{"compound": "Y2Ni2Zn15", "space_group": "R-3m", "method": "r2SCAN meta-GGA", "nearest neighbours (Zn–Zn) [Å]": 2.49, "nearest neighbours (Ni–Ni) [Å]": 2.61, "nearest neighbours (Y–Ni) [Å]": 2.98}
{"compound": "Rb₂POF₅", "space_group": "I4mm, No. 107", "method": "r2SCAN meta-GGA", "nearest neighbours (P–O) [Å]": 1.52, "nearest neighbours (P–F) [Å]": 1.68, "nearest neighbours (Rb–O) [Å]": 2.95}
{"compound": "CsTb2Ag3Te5", "space_group": "Cmcm", "method": "r2SCAN+rVV10", "nearest neighbours (Ag–Te) [Å]": 2.76, "nearest neighbours (Tb–Te) [Å]": 3.07, "nearest neighbours (Cs–Te) [Å]": 3.78}
{"compound": "C₂₆H₂₀FeN₁₀O₄S₂", "space_group": "P-1, No. 2", "method": "r2SCAN+rVV10", "nearest neighbours (O–H) [Å]": 0.98, "nearest neighbours (C–H) [Å]": 1.08, "nearest neighbours (C–N) [Å]": 1.18, "nearest neighbours (C–O) [Å]": 1.35, "nearest neighbours (C–C) [Å]": 1.38, "nearest neighbours (C–S) [Å]": 1.61}
{"compound": "PuLaRb₂Se₄", "space_group": "P2/m, No. 10", "method": "r2SCAN+rVV10", "nearest neighbours (Pu–Se) [Å]": 2.96, "nearest neighbours (La–Se) [Å]": 3.01, "nearest neighbours (Rb–Se) [Å]": 3.42}
{"compound": "CoPt2Sn4", "space_group": "R-3m", "method": "r2SCAN meta-GGA", "nearest neighbours (Co–Pt) [Å]": 2.54, "nearest neighbours (Pt–Sn) [Å]": 2.68, "nearest neighbours (Co–Sn) [Å]": 2.73}
{"compound": "ZnSrOS", "space_group": "Pca2₁, No. 29", "method": "r2SCAN meta-GGA", "nearest neighbours (Zn–O) [Å]": 1.95, "nearest neighbours (Zn–S) [Å]": 2.42, "nearest neighbours (Sr–O) [Å]": 2.46}
{"compound": "KRhSeS", "space_group": "R3m", "method": "r2SCAN meta-GGA", "nearest neighbours (Rh–S) [Å]": 2.45, "nearest neighbours (Rh–Se) [Å]": 2.49, "nearest neighbours (K–S) [Å]": 3.14}
{"compound": "Al₅Y₄Si₆", "space_group": "Cmc2₁, No. 36", "method": "r2SCAN meta-GGA", "nearest neighbours (Al–Si) [Å]": 2.41, "nearest neighbours (Si–Si) [Å]": 2.51, "nearest neighbours (Y–Si) [Å]": 2.90, "nearest neighbours (Y–Al) [Å]": 2.99}
{"compound": "Fe₂Ba₂Ge₂N", "space_group": "C2/m, No. 12", "method": "r2SCAN meta-GGA", "nearest neighbours (Fe–N) [Å]": 1.80, "nearest neighbours (Fe–Ge) [Å]": 2.42, "nearest neighbours (Ba–N) [Å]": 2.92}
{"compound": "NbNi15Al4", "space_group": "P4/mmm", "method": "r2SCAN meta-GGA", "nearest neighbours (Ni–Al) [Å]": 2.47, "nearest neighbours (Ni–Ni) [Å]": 2.48, "nearest neighbours (Nb–Ni) [Å]": 2.52}
{"compound": "ZnRb₂PH", "space_group": "P2₁/m, No. 11", "method": "r2SCAN+rVV10", "nearest neighbours (Zn–H) [Å]": 1.70, "nearest neighbours (Zn–P) [Å]": 2.32, "nearest neighbours (Rb–H) [Å]": 2.88}
{"compound": "MoNpK₂O₆", "space_group": "I4/mmm, No. 139", "method": "r2SCAN+U", "nearest neighbours (Mo–O) [Å]": 2.00, "nearest neighbours (Np–O) [Å]": 2.02, "nearest neighbours (K–O) [Å]": 2.90}
{"compound": "Pb₂Ba₆NF", "space_group": "Fm-3m, No. 225", "method": "r2SCAN+rVV10", "nearest neighbours (Ba–N) [Å]": 2.67, "nearest neighbours (Ba–F) [Å]": 2.84, "nearest neighbours (Ba–Pb) [Å]": 3.90}
{"compound": "WCs₆Cl₁₂", "space_group": "R-3, No. 148", "method": "r2SCAN+rVV10", "nearest neighbours (W–Cl) [Å]": 2.30, "nearest neighbours (Cs–Cl) [Å]": 3.35}
{"compound": "Ni₁₄VSi", "space_group": "P4/mmm, No. 123", "method": "r2SCAN meta-GGA", "nearest neighbours (Ni–Si) [Å]": 2.45, "nearest neighbours (Ni–Ni) [Å]": 2.46, "nearest neighbours (V–Ni) [Å]": 2.46}
{"compound": "Al₆ZnCa₂", "space_group": "C2/m, No. 12", "method": "r2SCAN meta-GGA", "nearest neighbours (Zn–Al) [Å]": 2.59, "nearest neighbours (Al–Al) [Å]": 2.67, "nearest neighbours (Ca–Al) [Å]": 3.14}
{"compound": "TlRbS₅", "space_group": "Cm, No. 8", "method": "r2SCAN+rVV10", "nearest neighbours (S–S) [Å]": 2.05, "nearest neighbours (Tl–S) [Å]": 3.00, "nearest neighbours (Rb–S) [Å]": 3.29}
{"compound": "Ga₃InY₃", "space_group": "C2/m, No. 12", "method": "r2SCAN meta-GGA", "nearest neighbours (Ga–Ga) [Å]": 2.53, "nearest neighbours (In–Ga) [Å]": 2.70, "nearest neighbours (Y–Ga) [Å]": 3.03}
{"compound": "VSn₂KBr₈", "space_group": "P-1, No. 2", "method": "r2SCAN+U+rVV10", "nearest neighbours (V–Br) [Å]": 2.52, "nearest neighbours (Sn–Br) [Å]": 2.75, "nearest neighbours (K–Br) [Å]": 3.26}
{"compound": "La₁₂Si₆Bi", "space_group": "Im-3, No. 204", "method": "r2SCAN meta-GGA", "nearest neighbours (Si–Si) [Å]": 2.34, "nearest neighbours (La–Si) [Å]": 2.99, "nearest neighbours (La–Bi) [Å]": 3.72}
{"compound": "MoZrBaN₄", "space_group": "P2₁/m, No. 11", "method": "r2SCAN meta-GGA", "nearest neighbours (Mo–N) [Å]": 1.77, "nearest neighbours (Zr–N) [Å]": 2.16, "nearest neighbours (Ba–N) [Å]": 2.57}
{"compound": "HfMgO₃", "space_group": "Pnma, No. 62", "method": "r2SCAN meta-GGA", "nearest neighbours (Mg–O) [Å]": 2.03, "nearest neighbours (Hf–O) [Å]": 2.07}
{"compound": "Rb₂CmNb₂O₇", "space_group": "Cmcm, No. 63", "method": "r2SCAN meta-GGA", "nearest neighbours (Nb–O) [Å]": 1.84, "nearest neighbours (Cm–O) [Å]": 2.37, "nearest neighbours (Rb–O) [Å]": 2.77}